compound & case & theory & remark & nuclear quadrupole coupling constant C_Q of ⁷¹Ga [MHz] \\
\hline
Ga-Zn-O in the amorphous phase (Ga:Zn at. ratio 5:1) & Ga atom (bonded to 4 O; 3.47 Å from the defect) at an O vacancy (charge 0; the missing O was bonded to 3 Ga; nearest metals Ga at 1.2 Å, Ga at 1.7 Å, Ga at 2.6 Å, Ga at 3.1 Å and Ga at 3.1 Å) & HSE06 on r²SCAN geometries & such values missed their lab check; a learned potential made the glass; includes a lasting rearrangement of the glass & -16.6 \\
a-InGaZnO (In:Ga:Zn = 1:3:2) & Ga atom (bonded to 4 O at 1.82 to 1.86 Å) (the highest in coupling of 3 such), pristine, quenched model 8 & r²SCAN with semicore states & such values missed their lab check; a learned potential made the glass & 17.3 \\